| crystal | system | method | remark | result |
|---|---|---|---|---|
| low-density a-InGaZnO$_{4}$ (ρ = 4.75 g/cm³) | O atom (bonded to 1 In and 2 Zn; 3.29 Å from the defect) at interstitial H (charge -1; as H on metal; nearest metals In at 1.7 Å, Zn at 2.8 Å, Ga at 3.6 Å and Ga at 3.8 Å) | r²SCAN | such values missed their lab check; a learned potential made the glass; usually not the lowest form at this charge | C_Q (e²qQ/h) of ¹⁷O 4.63 MHz; electric field gradient asymmetry parameter 0.32 |
| amorphous indium gallium zinc oxide with an atomic ratio of In:Ga:Zn = 4:1:1 | O atom (bonded to 2 In, 1 Ga and 1 Zn; 2.66 Å from the defect) at an O vacancy (charge 0; the missing O was bonded to 2 In, 1 Ga and 1 Zn; nearest metals Ga at 1.3 Å, In at 2.0 Å, In at 2.4 Å, Zn at 2.5 Å and In at 3.5 Å) | LAK on r²SCAN geometries | such values missed their lab check; a learned potential made the glass | C_Q (e²qQ/h) of ¹⁷O -4.29 MHz |
| amorphous In-Ga-Zn oxide (In:Ga:Zn = 2:2:1) | O atom (bonded to 1 In, 2 Ga and 1 Zn at 1.89 to 2.21 Å), defect-free, quenched sample 5 | LAK on r²SCAN geometries | such values missed their lab check; a learned potential made the glass; the sign means little, as η is near 1 | C_Q (e²qQ/h) of ¹⁷O 1.29 MHz |
| amorphous In-Ga-Zn oxide (In:Ga:Zn = 5:1:6) | O atom (bonded to 2 In and 1 Zn at 1.95 to 2.18 Å), defect-free, quenched sample 1 | LAK on r²SCAN geometries | such values missed their lab check; a learned potential made the glass | C_Q (e²qQ/h) of ¹⁷O 4.99 MHz |